Within r2SCAN, Ba2Ir3RhGa10 (space group Cm) is found to have an Ir–neighbour distance averaged over the 7 closest atoms of 2.521 Å and a Rh–neighbour distance averaged over the 7 closest atoms of 2.514 Å.